First-principles data

Calculations on the gas-phase reaction WF(OH)5 → W(OH)5 + F with PBE0-D3(BJ) yield a W-F internuclear distance to the outgoing ligand in the undissociated reactant of 1.899 angstrom, a cumulative Wiberg-Mayer bond order of the leaving ligand to the remaining fragment of 0.66, a relaxed stretching force constant of the bond being broken of 327 N/m, a Q_Bader(L), L = leaving ligand, reactant geometry of -0.68 e and an electronic dissociation energy to unrelaxed fragments of 548 kJ/mol.

Calculations on the gas-phase reaction WF3(OH)3 → WF2(OH)3 + F with PBE0-D3(BJ) yield a W-F internuclear distance to the outgoing ligand in the undissociated reactant of 1.874 angstrom, a cumulative Wiberg-Mayer bond order of the leaving ligand to the remaining fragment of 0.70, a relaxed stretching force constant of the bond being broken of 392 N/m, a Q_Bader(L), L = leaving ligand, reactant geometry of -0.65 e and an electronic dissociation energy to unrelaxed fragments of 560 kJ/mol.